compound	system	method	remark	C_Q(¹⁷O) [MHz]
a-InGaZnO4 (low density, 4.75 g/cc)	O atom (bonded to 1 In and 2 Ga; 2.83 Å from the defect) at an O vacancy (charge 0; the missing O was bonded to 3 In and 1 Ga; nearest metals In at 2.0 Å, Ga at 2.0 Å, In at 2.2 Å, In at 2.5 Å and Zn at 3.5 Å)	LAK on r2SCAN geometries	such values missed their lab check; a learned potential made the glass	3.97